Formula, Symmetry, System, Method, Remark, CBM effective mass [m0]
Tl2PdF3Br, Amm2, sheared by +6.75% between the [001] and [100] axes, GLLB-SC, doubtful: the differences between the cells may be largely numerical noise or rounding, 1.39